First-principles data

Formula, Case, Functional, Remark, Isotropic ²⁷Al hyperfine coupling a [MHz], Axial ²⁷Al hyperfine coupling b (A∥ = a + 2b) [MHz]
wurtzite AlN, "substitutional molybdenum on the aluminum site, charge +1, spin 1, about C3v symmetry, nucleus: Al with 4 N at 1.89 to 1.91 Å, 3.22 Å from the atom with the most spin, mean of 3 alike", PBEsol on HSE06 geometries, the isotropic part lacks core polarization, 9.04, 1.04